Computed values

orthorhombic CMo3NTi [Imm2]
functional: vdW-DF-cx
remark: doubtful: it includes the strain energy of another functional's geometry
formation energy: -0.6 eV per atom

trigonal barium calcium sulfide BaCa2S3 [P-3m1], lattice parameters set to BaSr2S3 values
functional: r2SCAN
mean distance to the nearest neighbour: 3.053 Å
mean distance from the Ca site to its 6 nearest neighbours: 3.019 Å

trigonal BiO6SbSr [P312], +3% uniaxial strain parallel to [11-20]
functional: PBEsol
remark: without LO-TO splitting
highest zone-center phonon frequency: 612 cm⁻¹

alpha-PdTi, (100) biaxial strain, ε = +2.4%
functional: r2SCAN
density of states within about 0.2 eV of the Fermi level: 1.059 states/eV per atom
mean Fermi velocity: 3.041 10⁵ m/s
energy relative to the unstrained cell: 11.46 meV/atom
mean in-plane stress, positive in tension: 5.000 GPa

trigonal C6Si5W [P3m1]
functional: LDA
formation energy: -0.1 eV per atom

Zr2S3Te [P3m1]
functional: HSE06
density of states within about 0.2 eV of the Fermi level: 0.143 states/eV per atom

Cs2Ti2O5 [C2/m]
functional: PBEsol
static dielectric constant: 12

orthorhombic niobium molybdenum silicide NbMo2Si6 [C222], (001) biaxial strain, ε = +2%
functional: sX-LDA
calculated band gap: 0.0 eV

rhombohedral CNaOP [R-3]
functional: r2SCAN
formation energy: -0.9 eV per atom

cubic hafnium tantalum oxide Hf3TaO [Pm-3m], +4.5% [110] uniaxial strain, lateral dimensions fixed
functional: OFR2
density of states within about 0.2 eV of the Fermi level: 0.509 states/eV per atom
energy relative to the unstrained cell: 29.00 meV/atom
uniaxial stress, positive in tension: 11.90 GPa

Nb2V3Al [R-3m]
functional: r2SCAN
formation energy: -0.2 eV per atom

Pb2Ti3O8 [C2/m], +1.5% biaxial strain in the (010) plane, other dimensions held
functional: r2SCAN
energy relative to the unstrained cell: 3.212 meV/atom
mean in-plane stress, positive in tension: 2.375 GPa

BaSrNF [R3m]
functional: r2SCAN
calculated smallest direct gap: 2.286 eV

Cs2Ag3H5 [C2/m]
functional: PBEsol
lowest optical phonon at the zone centre (negative if imaginary): -119.7 cm⁻¹
mean electronic relative permittivity: 6.139
long-wavelength refractive index (mean over directions): 2.478

Ag3TiF7 [R3m]
functional: PET-MAD-S 1.6+D3(BJ) (machine-learned potential)
volume: 13 Å³ per atom

ZrSnSe2Te2 [C2/m]
functional: MS0
formation energy: -0.7 eV per atom

monoclinic ordered AlP0.375As0.5Sb0.125 [Pm]
functional: optB88-vdW
volume: 23 Å³ per atom

trigonal Ga5InP3Sb3 [P3m1]
functional: r2SCAN
volume: 25 Å³ per atom

eta-AuSn4 [Ccce]
functional: PBEsol
density of states within about 0.2 eV of the Fermi level: 0.443 states/eV per atom

trigonal Cd4SSe5Zn2 [P3m1]
functional: PBEsol+D3(BJ)
remark: doubtful: it includes the strain energy of another functional's geometry
formation energy: -0.5 eV per atom

tetragonal ordered Hf0.5Zr0.5GeAs [P4mm]
functional: PBEsol
formation energy: -0.8 eV per atom

HfNi5 [Cmmm]
functional: PET-OMAD-S (machine-learned potential)
lowest optical phonon at the zone centre (negative if imaginary): 128.0 cm⁻¹

rhombohedral ordered Mg0.5Zn0.5Se0.5Te0.5 [R3m]
functional: HSE06
calculated smallest direct gap: 2.484 eV

trigonal ordered HfS0.6SeTe0.4 [P3m1], biaxially strained by +4.5% in the (0001) plane, cell otherwise fixed
functional: HISS
calculated band gap: 0.9 eV

triclinic Au2GeSe2Te2Zn [P1]
functional: PBEsol
volume: 26 Å³ per atom

tetragonal LaAuZn2Sn intermetallic [I4mm]
functional: vdW-DF-C09
calculated band gap: 0.0 eV

monoclinic Mg2Rh intermetallic [C2/c]
functional: r2SCAN
lattice constant a: 8.299 Å
lattice constant b: 4.950 Å
lattice constant c: 6.172 Å
density: 5.123 g/cm³
mean distance to the nearest neighbour: 2.692 Å
β of the conventional cell: 129.2 °

Rb2Ga2SiGe [P-6m2], +3% biaxial strain in the (0001) plane
functional: HSE06
calculated band gap: 0.4 eV

rhombohedral calcium bismuth hafnium oxide CaBi2HfO6 [R3]
functional: MN15
calculated smallest direct gap: 6.074 eV

orthorhombic PtRh2Cd intermetallic [Cmmm]
functional: vdW-DF2
calculated band gap: 0.0 eV

Ti4SiCN2 [Pmm2]
functional: PBEsol
volume: 13 Å³ per atom

rhombohedral In2OSi [R-3m]
functional: r2SCAN
formation energy: -0.4 eV per atom